DFT results

Within r2SCAN+rVV10, a C atom (bonded to 3 H and O) of intact adsorbed MeOH on pristine Ta(110) (adsorbed at a surface density of 0.81 × 10¹⁴ per cm²) (remark: at best metastable, as a reacted form is lower) is found to have a C-H bond distance of 1.09 Å, a C-O bond distance of 1.47 Å and a vertical position with respect to the top non-H surface atom prior to adsorption of 3.2 Å.

A C atom (bonded to 2 H, C and Si) of gaseous trichloro(propyl)silane (Si(nPr)Cl3) (in the isolated-molecule limit) was studied in r2SCAN+rVV10, where its C-H bond distance equals 1.10 Å, its bond distance R(C–C) equals 1.53 Å and its C-Si bond distance equals 1.85 Å.

A C atom (bonded to H, 2 C and Zr; one of 5 alike) of intact adsorbed ZrCp(NMe2)3 on InGaZnO4 (amorphous, bare surface) (adsorbed at a surface density of 0.86 × 10¹⁴ per cm²) was studied in r2SCAN+rVV10 (remark: one small patch, and a learned potential made the glass; at best metastable, as a reacted form is lower), where its C-H bond distance equals 1.08 Å, its bond distance R(C–C) equals 1.41 Å, its C-Zr bond distance equals 2.55 Å and its vertical position with respect to the top non-H surface atom prior to adsorption equals 2.8 Å.

A C atom (in C2H6Ga; bonded to 3 H and Ga; one of 2 alike) of reacted GaMe3 (split into C2H6ClGa (with Cl from the slab, with no bond to the surface) and CH3 (on Si)) on chlorine-passivated Si(100)-2×1 surface with a single Cl on every dimer atom (adsorbed at a surface density of 0.85 × 10¹⁴ per cm²) was studied in r2SCAN+rVV10 (remark: other products may be lower), where its C-H bond distance equals 1.09 Å, its C-Ga bond distance equals 1.94 Å and its vertical position with respect to the top non-H surface atom prior to adsorption equals 2.7 Å.

Within r2SCAN+rVV10, a C atom (bonded to 3 H and In; one of 3 alike) of intact adsorbed InMe3 on α-cristobalite SiO2(101) with 2.4 OSiMe3 and 2.4 OH per nm² (coverage 0.61 per nm²) (remark: one of several forms of this termination) is found to have a C-H bond distance of 1.09 Å, a C-In bond distance of 2.19 Å and a vertical position with respect to the top non-H surface atom prior to adsorption of -1.1 Å.

Within r2SCAN+rVV10, a C atom (bonded to H and 2 O, and to O of the surface) of intact adsorbed HCOOH on (-111)-oriented monoclinic ZrO2 after surface hydroxylation (4.5 × 10¹⁴ OH/cm² in bridging sites) (adsorbed at a surface density of 0.75 × 10¹⁴ per cm²) (remark: at best metastable, as a reacted form is lower; a bond of the surface opens) is found to have a C-H bond distance of 1.10 Å, a d_min(C–O) of 1.34 Å, a C-O bond length (max) of 1.42 Å, a C(adsorbate)-O(surface) bond distance of 1.44 Å and a vertical position with respect to the top non-H surface atom prior to adsorption of 0.5 Å.

A C atom (bonded to 3 H and C; one of 4 alike) of intact adsorbed Si(OEt)4 on bare Ir(111) (coverage 0.98 per nm²) was studied in r2SCAN+rVV10, where its C-H bond distance equals 1.09 Å, its bond distance R(C–C) equals 1.51 Å and its vertical position with respect to the top non-H surface atom prior to adsorption equals 3.5 Å.

A C atom (in C10H9Ru; bonded to H, 2 C and Ru; one of 8 alike) of the adsorbed product of the step RuCp2 → C10H9Ru* + H* (RuCp2 dissociates at a C-H bond of a ring) on Ru(0001), with a quarter layer of O in hcp hollows (2×2) (coverage 0.99 per nm²) was studied in r2SCAN+rVV10 (remark: the product may have lower forms), where its C-H bond distance equals 1.08 Å, its bond distance R(C–C) equals 1.43 Å, its C-Ru bond distance equals 2.18 Å and its vertical position with respect to the top non-H surface atom prior to adsorption equals 4.3 Å.

Within r2SCAN+rVV10, a C atom (in C3H9Si; bonded to 3 H and Si; one of 3 alike) of the adsorbed product of the step O-H* + SiMe3(NMe2) → O-SiMe3* + HNMe2 on hydroxylated α-Al2O3(1-102) surface with 4.1 terminal and 4.1 bridging OH groups per nm² (adsorbed at a surface density of 0.82 × 10¹⁴ per cm²) (remark: the product may have lower forms) is found to have a C-H bond distance of 1.09 Å, a C-Si bond distance of 1.87 Å and a vertical position with respect to the top non-H surface atom prior to adsorption of 2.1 Å.

A C atom (bonded to 3 H and C) of intact adsorbed EtOH on clean (110) surface of InP (adsorbed at a surface density of 0.68 × 10¹⁴ per cm²) was studied in r2SCAN+rVV10, where its C-H bond distance equals 1.09 Å, its bond distance R(C–C) equals 1.50 Å and its vertical position with respect to the top non-H surface atom prior to adsorption equals 3.1 Å.

Within r2SCAN+rVV10, a C atom (bonded to 3 H and C) of intact adsorbed acetic acid on clean (110) surface of GaAs (adsorbed at a surface density of 0.74 × 10¹⁴ per cm²) is found to have a C-H bond distance of 1.09 Å, a bond distance R(C–C) of 1.48 Å and a vertical position with respect to the top non-H surface atom prior to adsorption of 2.7 Å.

Within r2SCAN+rVV10, a C atom (bonded to H and 2 C, and to Cu of the surface; one of 2 alike) of intact adsorbed MgCp2 on pristine Cu(111) (adsorbed at a surface density of 1.14 × 10¹⁴ per cm²) (remark: partly dissociated, with a bond stretched by over 18%; at best metastable, as a reacted form is lower) is found to have a C-H bond distance of 1.09 Å, a bond distance R(C–C) of 1.42 Å, a C(adsorbate)-Cu(surface) bond distance of 2.28 Å and a vertical position with respect to the top non-H surface atom prior to adsorption of 2.4 Å.

A C atom (in CHO2; bonded to H and 2 O) of reacted HCOOH (split into CHO2 (on Zn) and H (on O)) on fluorinated wurtzite ZnO(10-10), with 11.9 F per nm² (adsorbed at a surface density of 0.75 × 10¹⁴ per cm²) was studied in r2SCAN+rVV10 (remark: the surface is metastable, as it has a lower form; other products may be lower), where its C-H bond distance equals 1.10 Å, its d_min(C–O) equals 1.23 Å, its C-O bond length (max) equals 1.29 Å and its vertical position with respect to the top non-H surface atom prior to adsorption equals 0.2 Å.

A C atom (bonded to 3 H and Si; one of 3 alike) of intact adsorbed SiMe3(OMe) on hydroxylated m-HfO2(-111) with terminal and bridging OH coverages of 2.3 and 2.3 nm⁻² (adsorbed at a surface density of 0.76 × 10¹⁴ per cm²) was studied in r2SCAN+rVV10 (remark: at best metastable, as a reacted form is lower), where its C-H bond distance equals 1.09 Å, its C-Si bond distance equals 1.87 Å and its vertical position with respect to the top non-H surface atom prior to adsorption equals 3.4 Å.

A C atom (in C9H24HfN3; bonded to 3 H and C; C-C 1.51 Å; one of 2 alike) of the adsorbed product of the step Hf(NEtMe)4 → Hf(NEtMe)3* + NEtMe* on clean (100) surface of germanium with p(2×2) ordering of buckled dimers (adsorbed at a surface density of 0.78 × 10¹⁴ per cm²) was studied in r2SCAN+rVV10 (remark: the product may have lower forms), where its C-H bond distance equals 1.09 Å and its vertical position with respect to the top non-H surface atom prior to adsorption equals 1.4 Å.

A C atom (bonded to H and 2 C, and to Co of the surface) of intact adsorbed hexafluoroacetylacetone (enol) on Si-terminated bare CoSi2(111) surface (outermost trilayer Si-Co-Si) (adsorbed at a surface density of 0.91 × 10¹⁴ per cm²) was studied in r2SCAN+rVV10, where its C-H bond distance equals 1.09 Å, its shortest C–C bond equals 1.42 Å, its longest C–C bond length equals 1.49 Å, its C(adsorbate)-Co(surface) bond distance equals 2.12 Å and its vertical position with respect to the top non-H surface atom prior to adsorption equals 1.7 Å.

Within r2SCAN+rVV10, a C atom (in C3H7Si; bonded to 2 H and 2 C) of reacted Si(nPr)Cl3 (split into C3H7Si (on Mo) and 3 × Cl (on Mo)) on pristine Mo(110) (adsorbed at a surface density of 0.89 × 10¹⁴ per cm²) (remark: other products may be lower) is found to have a C-H bond distance of 1.10 Å, a shortest C–C bond of 1.52 Å, a longest C–C bond length of 1.53 Å and a vertical position with respect to the top non-H surface atom prior to adsorption of 4.2 Å.

Within r2SCAN+rVV10, a C atom (in C4H10Al; bonded to 2 H, C and Al) of reacted AlEt3 (split into C4H10Al (on Ni) and C2H5 (on Si)) on bare NiSi(010), in the setting Pnma, whose b is the shortest axis (coverage 0.89 per nm²) (remark: the thin slab distorts; the surface is metastable, as it has a lower form; other products may be lower) is found to have a C-H bond distance of 1.10 Å, a bond distance R(C–C) of 1.53 Å, a C-Al bond distance of 1.97 Å and a vertical position with respect to the top non-H surface atom prior to adsorption of 3.5 Å.

A C atom (in C2H5O; bonded to 2 H, O and C) of reacted Si(OEt)4 (split into C6H15O3Si (on W) and C2H5O (on W)) on pristine W(110) (adsorbed at a surface density of 0.88 × 10¹⁴ per cm²) was studied in r2SCAN+rVV10 (remark: other products may be lower), where its C-H bond distance equals 1.10 Å, its C-O bond distance equals 1.41 Å, its bond distance R(C–C) equals 1.51 Å and its vertical position with respect to the top non-H surface atom prior to adsorption equals 3.3 Å.

Within r2SCAN+rVV10, a C atom (bonded to 3 H and N; one of 2 alike) of intact adsorbed 1,3-dimethylimidazol-2-ylidene on Si0.5Ge0.5(100)-2×1 with 1 ML of H (one on every dimer atom) (adsorbed at a surface density of 0.82 × 10¹⁴ per cm²) (remark: one random arrangement of the alloy; at best metastable, as a reacted form is lower; a bond of the surface opens) is found to have a C-H bond distance of 1.09 Å, a C-N bond distance of 1.46 Å and a vertical position with respect to the top non-H surface atom prior to adsorption of 1.9 Å.

Within r2SCAN+rVV10, a C atom (bonded to H and 2 C, and to Ta of the surface; C-C 1.44 to 1.52 Å, C-surface Ta 2.37 Å; one of 4 alike) of intact adsorbed aniline on distorted, bare (100) slab of cubic TaN (adsorbed at a surface density of 0.65 × 10¹⁴ per cm²) (remark: the thin slab distorts; the surface is metastable, as it has a lower form) is found to have a C-H bond distance of 1.09 Å and a vertical position with respect to the top non-H surface atom prior to adsorption of 1.6 Å.

Within r2SCAN+rVV10, a C atom (bonded to H, O and 2 C; one of 3 alike) of gaseous triisopropoxooxovanadium (VO(OiPr)3) (isolated molecule) is found to have a C-H bond distance of 1.10 Å, a C-O bond distance of 1.43 Å and a bond distance R(C–C) of 1.52 Å.

A C atom (in C3H9Si; bonded to 3 H and Si; one of 3 alike) of the adsorbed product of the step O-H* + SiMe3(NMe2) → O-SiMe3* + HNMe2 on hydroxylated (001) face of anatase-phase TiO2 bearing 4.7 terminal OH groups per square nanometer (adsorbed at a surface density of 0.78 × 10¹⁴ per cm²) was studied in r2SCAN+rVV10 (remark: the real surface's full reconstruction is left out; the product may have lower forms), where its C-H bond distance equals 1.09 Å, its C-Si bond distance equals 1.86 Å and its vertical position with respect to the top non-H surface atom prior to adsorption equals 1.9 Å.

Within r2SCAN+rVV10, a C atom (bonded to 3 H and C; C-C 1.53 Å; the 2nd highest in binding energy of 3 such; one of 3 alike) of gaseous N,N'-di-tert-butylacetamidine (HtBu-amd) (in the isolated-molecule limit) is found to have a C-H bond distance of 1.09 Å.